DFT results

We ran r²SCAN on CaMg2(PO4)2 (P-3) and found that its nearest neighbours (P–O) is 1.51 Å, its nearest neighbours (Mg–O) is 1.89 Å and its nearest neighbours (Ca–O) is 2.40 Å.
We ran r²SCAN on Pd8Ga (I4/mmm) and found that its colour CIELAB (L*) is 84, its colour CIELAB (a*) is 0.00, its colour CIELAB (b*) is 3 and its colour CIELAB (C*) is 3.
When ordered Ba0.4Sr0.4Ca0.2 (Immm) is calculated with r²SCAN, the mean Bader basin volume (Ba) is 54.9 Å³, the mean Bader basin volume (Sr) is 56.4 Å³ and the mean Bader basin volume (Ca) is 61.5 Å³.
We ran r²SCAN on Sc5BTe4 (I4/m) and found that its electrons per atom (filled shells, Te 5p) is 4.7 and its band centre from the Fermi level (filled shells, Te 5p) is -3.97 eV.
We ran GW (G0W0 from r2SCAN) on LaO(O2) (Cmcm) and found that its theoretical least direct gap is 1.69 eV, its quasiparticle weight at valence top is 0.64 and its quasiparticle weight at conduction bottom is 0.64.
We ran r²SCAN on ScHfPSe (R3m) and found that its volume is 19 Å³/atom.
When CsLiOsCl6 (P312) is calculated with r2SCAN+rVV10, the magnetisation is 0.087 T.
When Au2ZnBi (P21/m) is calculated with r²SCAN, the field gradient Vzz (Zn) is 2.98 ×10²¹ V/m², the field gradient's asymmetry (Zn) is 0.93, the quadrupole coupling size (Zn) is 8.78 MHz, the highest NQR line (Zn) is 2.35 MHz, the field gradient Vzz (Bi) is 17.8 ×10²¹ V/m² and the field gradient's asymmetry (Bi) is 0.26.